one Ge adatom on adsorbate-free wurtzite ZnO(10-10); transition-state theory on HSE06//r²SCAN+rVV10 with r²SCAN+rVV10's prefactor (remark: the same calculation in r2SCAN+rVV10 missed its lab check on barriers; the adatom is metastable, as it's lower once it enters or rearranges the surface); per-path rate constant for hopping in the direction with the second-lowest barrier at 25 °C: 1.8e-13 s⁻¹; per-path rate constant for hopping in the direction with the second-lowest barrier at 100 °C: 2e-08 s⁻¹; per-path rate constant for hopping in the direction with the second-lowest barrier at 250 °C: 0.011 s⁻¹; per-path rate constant for hopping in the direction with the second-lowest barrier at 400 °C: 16 s⁻¹
individual Pd atom on an uncovered GaAs(110) substrate; transition-state theory on HSE06//r²SCAN+rVV10 with r²SCAN+rVV10's prefactor (remark: the same calculation in r2SCAN+rVV10 missed its lab check on barriers; it lies within the top layers, so is no ordinary adatom; the saddle lies beneath the surface); per-path rate constant for hopping in the direction with the second-lowest barrier at 25 °C: 2.5e-08 s⁻¹; per-path rate constant for hopping in the direction with the second-lowest barrier at 100 °C: 0.00023 s⁻¹; per-path rate constant for hopping in the direction with the second-lowest barrier at 250 °C: 7.5 s⁻¹; per-path rate constant for hopping in the direction with the second-lowest barrier at 400 °C: 2400 s⁻¹